| Crystal | Symmetry | Case | Functional | Remark | Result |
|---|---|---|---|---|---|
| CsPo | P63/mmc | (11-20) surface, 6.2 Å film | HSEsol | doubtful: it includes the strain energy of another functional's geometry | surface energy 0.18 J/m² |
| (001) Co5Pt6Ni surface | Immm | 11.3 Å thick | PBEsol | - | surface energy 2.60 J/m² |
| Sr3Au2Sn | P4/mmm | - | PBEsol | without LO-TO splitting | highest zone-center phonon frequency 140 cm⁻¹ |
| BaCa3O4 | Pm-3m | - | RPA@r²SCAN | - | formation energy -2.95 eV per atom |